Computed values

We ran r2SCAN on the beryllium scandium tantalum nitride BeScTa2N4 (space group #10) (spin polarization neglected) and found that its E_form is -1.5 eV per atom.

We ran r2SCAN on the copper zinc scandium oxide CuZn2ScO4 (space group #164) and found that its E_form is -2.1 eV per atom.

When Sr7Al4O12Te (space group #123) is calculated with r2SCAN, the E_form is -3.1 eV per atom.

When the tungsten silicide WSi (space group #62) is calculated with r2SCAN, the E_form is -0.1 eV per atom.

We ran r2SCAN on α-Bi2Mo3O12 and found that its E_form is -1.9 eV per atom.

We ran r2SCAN on the nickel boride NiB (space group #62) and found that its E_form is -0.2 eV per atom. In experiments on NiB (orthorhombic, Cmcm), the formation enthalpy is -0.24 eV/atom (298 K).

When the strontium yttrium selenide SrY2Se4 (space group #62) is calculated with r²SCAN+rVV10, the E_form is -2.3 eV per atom.

We ran r2SCAN on Ba2GdTaO6 (space group I4/m) and found that its E_form is -3.4 eV per atom.

When the gadolinium indium selenide GdIn13Se21 (space group #146) is calculated with r²SCAN+rVV10, the E_form is -0.8 eV per atom.

We ran r²SCAN+rVV10 on the barium lanthanum hydride Ba4La3H17 (space group #148) and found that its E_form is -0.7 eV per atom.

We ran r2SCAN on ScB2C (space group #135) and found that its E_form is -0.7 eV per atom.

When PbGe6O14 (space group #12) is calculated with r²SCAN+rVV10, the E_form is -1.7 eV per atom.

We ran rev-vdW-DF2 on SiOSe (space group #62) and found that its E_form is -1.6 eV per atom.

We ran r²SCAN+rVV10 on RbF·H2O (space group #8) and found that its E_form is -1.8 eV per atom.

We ran r²SCAN+U on the yttrium molybdenum oxide YMo19O59 (space group #1) and found that its E_form is -1.9 eV per atom.

We ran r2SCAN on the nickel gallium silicide Ni7Ga4Si3 (space group #146) and found that its E_form is -0.4 eV per atom.

We ran r2SCAN on TlAgSe2 (space group Cmcm) and found that its E_form is -0.1 eV per atom.

When Ca3MgAl8 (space group P-4m2) is calculated with r2SCAN, the E_form is -0.3 eV per atom.

When Ni3Zr8IrN8Se8 (space group R-3m) is calculated with r2SCAN, the E_form is -1.4 eV per atom.

We ran r²SCAN+rVV10 on the magnesium scandium hafnium telluride MgSc2HfTe6 (space group #43) and found that its E_form is -1.2 eV per atom.

We ran r²SCAN+rVV10 on the indium aluminum antimonide InAl7Sb8 (space group #5) and found that its E_form is -0.2 eV per atom.

We ran r2SCAN on the strontium manganese iron arsenide Sr2MnFe3As4 (space group #132) and found that its E_form is -0.7 eV per atom.

We ran r2SCAN on RhSn10Ge4AsO32 (space group #69) and found that its E_form is -1.7 eV per atom.

We ran r2SCAN on CsAlGeO4 (space group #51) and found that its E_form is -2.4 eV per atom.

When CaRuAl intermetallic (space group #74) is calculated with r2SCAN, the E_form is -0.3 eV per atom.

When the yttrium manganese silicide Y3MnSi5 (space group #189) is calculated with r2SCAN, the E_form is -0.7 eV per atom.

When the radium hydride RaH2 (space group #225) is calculated with r2SCAN, the E_form is -0.5 eV per atom.

We ran r2SCAN on the yttrium scandium silicide YScSi (space group #139) and found that its E_form is -0.7 eV per atom.

When Sc6Cu23 intermetallic (space group #225) is calculated with r2SCAN, the E_form is -0.2 eV per atom.

When La2FeAlO6 (space group R-3) is calculated with r²SCAN+U, the E_form is -3.3 eV per atom.

When inverse spinel MgGa2O4 (space group #74) is calculated with r2SCAN, the E_form is -2.4 eV per atom.

We ran r2SCAN on the molybdenum palladium gold nitride Mo4PdAuN2 (space group #164) and found that its E_form is -0.3 eV per atom.